Calculated properties

crystal  space group  system  functional  remark  surface energy [J/m²]
(100)-oriented In2O3 surface  C2/m, No. 12  5.8 Å film  PW91  doubtful: it includes the strain energy of another functional's geometry  0.7
(11-20)-oriented CdSiAs2 surface  R3m, No. 160  4.2 Å film  PBE  -  0.2
(11-20)-oriented hexagonal WO3 surface  P6/mmm, No. 191  8.7 Å film  AM05  doubtful: it includes the strain energy of another functional's geometry  1.2
(001)-oriented Hf2ZrC3 surface  Immm, No. 71  14.6 Å film  LDA  -  4.1